First-principles data

Compound	Space group	Case	Method	Result
InP	F-43m	recoiling P atom, bonded to 4 In, 144-atom cell at 0 K, kicked along [-0.2 -1 -0.57], 29° from pointing at a bonded neighbour, on a line that passes 1.2 Å from the In atom 2.2 Å ahead, one trajectory after a recoil of 14.3 eV	r2SCAN molecular dynamics	distance of the struck atom from its site (at 433.84 fs) 3.08 Å; distance of the struck atom from its site (at 652.87 fs) 3.02 Å
AlAs	F-43m	recoiling Al atom, bonded to 4 As, 144-atom cell at 0 K, kicked along [0.27 -0.77 1], 48° from pointing at a bonded neighbour, on a line that passes 1.0 Å from the Al atom 3.9 Å ahead, one trajectory after a recoil of 10.9 eV	r2SCAN molecular dynamics	distance of the struck atom from its site (at 35.69 fs) 2.49 Å; distance of the struck atom from its site (at 55.44 fs) 3.28 Å; distance of the struck atom from its site (at 83.64 fs) 3.93 Å; distance of the struck atom from its site (at 122.59 fs) 4.65 Å; distance of the struck atom from its site (at 181.03 fs) 4.88 Å; distance of the struck atom from its site (at 273.56 fs) 5.05 Å